DFT results

Q: What does PET-MAD-S 1.6 (machine-learned potential) give for Sc3Y2AlN6 (space group #12)?
A: The formation enthalpy is -1.9 eV/atom.

Task: estimate the PBE0 result for ZrTi3O8 (space group Cmmm) (+3% shear strain between [100] and [010]).
Answer: computed band gap 4.3 eV